{"compound": "In2BiSbS2", "space_group": "Cm", "system": "-3% uniaxial strain along [010]", "method": "SevenNet-0+D3(BJ) (machine-learned potential)", "lowest q = 0 optical phonon frequency ν_opt (minus sign if imaginary) [1/cm]": 21.31}
{"compound": "BrCa2H3", "space_group": "P-3m1", "method": "DFT (r2SCAN)", "remark": "without LO-TO splitting", "maximum zone-center phonon frequency (no LO-TO splitting) [1/cm]": 1085}
{"compound": "Mg2Zn5S7", "space_group": "R3m", "method": "hybrid DFT (HSE06)", "V/N [Å³/atom]": 20.7}
{"compound": "AlIrLi2O4", "space_group": "P2/m", "method": "N12", "remark": "without LO-TO splitting", "maximum zone-center phonon frequency (no LO-TO splitting) [1/cm]": 620}
{"compound": "alpha-MgO4S", "method": "DFT (PBEsol)", "Debye temperature (elastic) [K]": 614.2}
{"compound": "Te2Ti", "space_group": "P63mc", "system": "+4.5% (0001) biaxial strain", "method": "HSE06+D3(BJ)", "lowest q = 0 optical phonon frequency ν_opt (minus sign if imaginary) [1/cm]": 29.25}
{"compound": "cubic perovskite CsF3Hg", "space_group": "Pm-3m", "system": "-3.6% (111) biaxial strain", "method": "GLLB-SC", "remark": "doubtful", "hole effective mass (harmonic mean over directions) [mₑ]": 0.867}
{"compound": "GeO6PbTe", "space_group": "P312", "method": "DFT-LDA", "hole effective mass (harmonic mean over directions) [mₑ]": 0.648}
{"compound": "AlPS4", "space_group": "I222", "method": "evGW0@r²SCAN", "computed minimum direct band gap [eV]": 4.935}
{"compound": "Ag2Co3Cu3", "space_group": "P3m1", "method": "PET-OMat-S (machine-learned potential)", "bulk modulus B0 [GPa]": 137}
{"compound": "Al2BP3", "space_group": "P3m1", "system": "-1.5% (0001) biaxial strain", "method": "TASK", "computed minimum direct band gap [eV]": 2.079}
{"compound": "Al5As2P2Sb", "space_group": "R3m", "method": "hybrid DFT (HSE06)", "electron effective mass m* [mₑ]": 0.32}
{"compound": "Al2AsB3N4", "space_group": "Imm2", "system": "in the Al2B3N4P lattice", "method": "DFT (PBEsol)", "electronic DOS in a window of about ±0.2 eV centered on the Fermi energy [states/eV per atom]": 0.040}
{"compound": "Hf2SSe2Te", "space_group": "P3m1", "system": "ε_[11-20] = +1.5%, uniaxial", "method": "rVV10", "electronic DOS in a window of about ±0.2 eV centered on the Fermi energy [states/eV per atom]": 0.226, "strain energy [meV per atom]": 1.486, "uniaxial stress (+ tensile, − compressive) [GPa]": 1.289}
{"compound": "NiY2Zn", "space_group": "P4/mmm", "method": "DFT (r2SCAN)", "computed band gap [eV]": 0.00}
{"compound": "Mg3Te4Zn", "space_group": "P-43m", "method": "hybrid DFT (HSE06)", "computed band gap [eV]": 2.75}
{"compound": "GeZn5", "space_group": "C2/m", "method": "PET-OMat-S (machine-learned potential)", "remark": "without LO-TO splitting", "maximum zone-center phonon frequency (no LO-TO splitting) [1/cm]": 181}
{"compound": "CsLaO2", "space_group": "R3m", "method": "DFT (r2SCAN)", "lowest q = 0 optical phonon frequency ν_opt (minus sign if imaginary) [1/cm]": 42.12, "Tr(κL)/3 at 300 K [W/m·K]": 4.276, "in-plane (⊥ c) lattice thermal conductivity at 300 K [W/m·K]": 4.978, "κph ∥ c at 300 K [W/m·K]": 2.871, "orientation-averaged phonon thermal conductivity at 300 K for isotopically pure material [W/m·K]": 4.276}
{"compound": "rutile O2Sn", "system": "ε_[110] = +0.8%, uniaxial", "method": "AM05", "remark": "without LO-TO splitting", "maximum zone-center phonon frequency (no LO-TO splitting) [1/cm]": 722, "expt.": "unstrained O2Sn (rutile, P42/mnm): highest zone-centre phonon 776 cm⁻¹ (single crystal, B2g, Raman)"}
{"compound": "Cs2F5Ga", "space_group": "P4/mmm", "method": "PET-MAD-S 1.6 (machine-learned potential)", "Voigt–Reuss–Hill shear modulus [GPa]": 14.97, "isotropic Young's modulus in the Voigt–Reuss–Hill (VRH) scheme [GPa]": 38.18, "c11 [GPa]": 46.93, "c12 [GPa]": 6.95, "c13 [GPa]": 20.38, "c33 [GPa]": 82.97}
{"compound": "NbInSn", "space_group": "Cmcm", "method": "HSE12s", "electronic DOS in a window of about ±0.2 eV centered on the Fermi energy [states/eV per atom]": 0.253}
{"compound": "YScPdPt", "space_group": "Amm2", "method": "DFT-LDA", "remark": "doubtful: it includes the strain energy of another functional's geometry", "E_form [eV atom⁻¹]": -1.03}
{"compound": "CsLiZnSe2", "space_group": "I-4m2", "method": "WC", "hole effective mass (harmonic mean over directions) [mₑ]": 0.527}
{"compound": "BiInNb6", "space_group": "Pm-3", "method": "PET-OMAD-S (machine-learned potential)", "V/N [Å³/atom]": 18.5}